1. (0001) face of beta-Si3N4 bearing 6.0 NH2 and 6.0 NH species per square nanometre, surface N atom (bonded to 3 Si, and to Hf of the adsorbate; 1.2 Å below the adsorbate-free surface's top heavy atom) beside the adsorbed product of the step N-H* + N-Hf(NEtMe)3* → (N)2Hf(NEtMe)2* + HNEtMe (earlier: Hf(NEtMe)4 binds at N-H and loses NEtMe as HNEtMe), 0.67 nm⁻² coverage: r2SCAN ΔSCF on r2SCAN+rVV10 geometries (remark: its lab check passed, but had no case like this; the product may have lower forms) core-level N 1s binding energy (from the vacuum level of the adsorbate-free surface, calibrated to one measured line) 400.71 eV, core-level N 1s binding-energy shift (relative to the substrate's own line) 0.29 eV, initial-state part of the N 1s shift (relative to the substrate's own line) 0.28 eV, final-state (screening) part of the N 1s shift (relative to the substrate's own line) 0.01 eV
2. hydroxylated α-cristobalite SiO2(101) (single silanols, 4.9 OH/nm²), N atom (in C6H20HfN3O3Sn; bonded to 2 C and Hf; one of 2 alike) of the adsorbed product of the step Sn-O-H* + Hf(NMe2)4 → Sn-O-Hf(NMe2)3* + HNMe2 (earlier: SnCl4 binds at O-H and loses Cl as HCl, then H2O replaces the grafted group's Cl with OH, releasing HCl (three times)), 0.61 nm⁻² coverage: HSE06 ΔSCF on r2SCAN+rVV10 geometries (remark: its lab check passed, but had no case like this; the product may have lower forms) core-level N 1s binding energy (from the vacuum level of the adsorbate-free surface, calibrated to one measured line) 403.33 eV